Calculated properties

Within r2SCAN+rVV10 with HSE06 band edges, Al (111) on a rhombohedral Ga2O3 (0001) substrate (remark: this method failed a lab check: a barrier's change between two metals on one substrate) is found to have an electron barrier of -0.0315 eV and a hole barrier of 4.67 eV.
Hf (0001) on a CaS (100) substrate was studied in r2SCAN+rVV10 with HSE06 band edges (remark: this method failed a lab check: a barrier's change between two metals on one substrate), where its electron barrier equals 0.562 eV and its hole barrier equals 2.83 eV.
Within r2SCAN+rVV10 with HSE06 band edges, hexagonal Co (0001) on a WS2 (0001) substrate (remark: this method failed a lab check: a barrier's change between two metals on one substrate) is found to have an electron barrier of 0.647 eV and a hole barrier of 0.857 eV.
Within r2SCAN+rVV10 with HSE06 band edges, Pt (111) on a HfS3 (001) substrate (remark: this method failed a lab check: a barrier's change between two metals on one substrate) is found to have an electron barrier of 0.422 eV and a hole barrier of 1.52 eV.
TaSb2 (001) on a BaB2Se6 (001) substrate was studied in r2SCAN+rVV10 with HSE06 band edges (remark: this method failed a lab check: a barrier's change between two metals on one substrate), where its electron barrier equals 0.880 eV and its hole barrier equals 1.71 eV.
Within r2SCAN+rVV10 with HSE06 band edges, ZrIr3 (111) on a Mg2Sn (111) substrate (remark: this method failed a lab check: a barrier's change between two metals on one substrate) is found to have an electron barrier of -0.0858 eV and a hole barrier of 0.127 eV.
monolayer ZrSe3 on Mo(110) was studied in r2SCAN+rVV10 with HSE06 band edges (remark: the sheet didn't stay whole; this method failed a lab check: a barrier's change between two contacts, against spectra), where its electron barrier equals 0.113 eV and its hole barrier equals 1.11 eV.
Within r2SCAN+rVV10 with HSE06 band edges, Ir (111) on a LaAlO3 (10−10) substrate is found to have an electron barrier of 2.55 eV.